Computed values

compound; case; method; remark; ΔEr (products adsorbed on the surface) [eV]
clean Ru(0001); "reaction C2H5S* → C2H5* + S* at a full inhibitor layer of ethanethiol (bound by EtSH → C2H5S* + ½ H2; 6.3 per nm²), 1.57 nm² cell"; RPBE//r2SCAN+rVV10; "r2SCAN+rVV10 missed its lab check on layers' densities and losses; the products may lie far above their lowest places"; 0.33